According to DFT-PBE, AsBaCs2I (space group P63/mmc) has an enthalpy of formation of -0.93 eV per atom. At the DFT (r2SCAN) level, LiMoO3 (space group R3c) shows an enthalpy of formation of -2.19 eV per atom. According to DFT-PBE, Sb (space group C2/c) has an enthalpy of formation of 0.09 eV per atom. Experiment gives Sb (amorphous, IV explosive) a formation enthalpy of 2.54 kcal/mol (298 K). At the r2SCAN+rVV10 level, Br6CaCs2Sr (space group C2/m) shows an enthalpy of formation of -2.27 eV per atom. According to DFT (r2SCAN), Ac4Cu3IrO12 (space group C2/m) has an enthalpy of formation of -2.27 eV per atom. At the DFT (r2SCAN) level, Ca5Mn2O8 (space group Immm) shows an enthalpy of formation of -2.81 eV per atom. According to r2SCANh, ilmenite-type CaO3Sn has an enthalpy of formation of -2.48 eV per atom. According to DFT (r2SCAN), Al14Ce3Ge6Ni6 (space group P-3m1) has an enthalpy of formation of -0.49 eV per atom. At the r2SCAN+rVV10 level, Li2MnSe2 (space group Fdd2) shows an enthalpy of formation of -1.19 eV per atom. According to DFT (r2SCAN), KSi2O3N (space group P21) has an enthalpy of formation of -2.42 eV per atom. At the DFT-PBE level, CrB-type ScSi (space group Cmcm) shows an enthalpy of formation of -0.84 eV per atom. According to rev-vdW-DF2, Ba2Cu2Se5Th (space group C2/m) has an enthalpy of formation of -1.49 eV per atom. At the r2SCAN+rVV10 level, PbO (space group Cmce) shows an enthalpy of formation of -1.22 eV per atom. When PbO (α, tetragonal, P4/nmm) is measured, the formation enthalpy is -219 kJ/mol. At the DFT-PBE level, CaMgO5Sc2 (space group Cmcm) shows an enthalpy of formation of -3.21 eV per atom. According to r2SCAN+U, Ca2NiIrO6 (space group P21/c) has an enthalpy of formation of -2.03 eV per atom. At the DFT-PBE level, AsBa2I (space group R-3m) shows an enthalpy of formation of -1.51 eV per atom.